First-principles data

orthorhombic lanthanum titanium trioxide [Pnma], shear strain of +4.5% between the [010] and [001] directions
functional: DFT (PBEsol)
density of states within about 0.4 eV of the Fermi level: 0.450 states/eV per atom
energy relative to the unstrained cell: 5.447 meV/atom
shear stress: 3.255 GPa

ScRuZn5 [P4/mmm]
functional: DFT (PBEsol)
density of states within about 0.2 eV of the Fermi level: 0.599 states/eV per atom
shear modulus (Hill average): 27.32 GPa
Young's modulus (Hill average): 74.88 GPa
elastic constant C11: 163.0 GPa
elastic constant C12: 34.62 GPa
elastic constant C13: 88.98 GPa

CoWAs2 [P63/mmc]
functional: DFT (PBEsol)
elastic constant C33: 357.6 GPa
elastic constant C44: 155.1 GPa
Poisson's ratio (Hill average): 0.276
longitudinal speed of sound in a polycrystal: 5.541 km/s
transverse speed of sound in a polycrystal: 3.080 km/s
elastic Debye temperature: 418.1 K

lanthanum scandium oxide LaSc3O6 [Imm2], under biaxial strain of -0.5% in the (010) plane
functional: r2SCAN meta-GGA
volume: 12.5 Å³ per atom

zinc-blende cadmium sulfide [F-43m], shear strain of +1.5% between the [110] and [001] directions
functional: DFT (PBEsol)
hole mass (harmonic mean over directions): 0.293 m_e
energy relative to the unstrained cell: 0.457 meV/atom
shear stress: 0.395 GPa
experiment: unstrained CdS (phase not stated): hole mass = 0.8 m_e (weighted average)

Co3AgCu2Au2 [R3m]
functional: EV93
density of states within about 0.2 eV of the Fermi level: 0.834 states/eV per atom
spin polarisation near the Fermi level: -62.90 %
largest spin moment on one atom: 1.904 μB

mercury sulfide [R3m]
functional: HSE06 hybrid DFT
calculated band gap: 0.44 eV
experiment: HgS (α (cinnabar, hexagonal), P3121): band gap = 2.0 eV

InBAsSb [P4/mmm]
functional: OFR2
calculated band gap: 0.00 eV

palladium thallium fluoride PdTl2F6 [P-3m1]
functional: BEEF-vdW
volume: 18.6 Å³ per atom

GaSe [I4/mmm]
functional: DFT (PBEsol)
density of states within about 0.2 eV of the Fermi level: 0.218 states/eV per atom
mean Fermi velocity: 4.529 10⁵ m/s

zirconium molybdenum tin sulfide ZrMo2SnS8 [P2/m], at 4 GPa
functional: r²SCAN-L
density of states within about 0.4 eV of the Fermi level: 0.335 states/eV per atom

2H-barium nickelate [P6_3/mmc]
functional: DFT (PBEsol)
hole mass (harmonic mean over directions): 2.026 m_e